Compound & Symmetry & System & Method & Remark & Result \\
\hline
NiAs-type nickel monotelluride & P6$_{3}$/mmc & -1.5% (0001) biaxial strain & PBEsol & without LO-TO splitting & top zone-centre optical mode 203 cm^-1 \\
GaB$_{3}$N$_{2}$P$_{2}$ & P3m1 & - & PBE+D3(BJ) & - & electronic density of states near the Fermi level (within about 0.2 eV) 0.180 states/eV per atom \\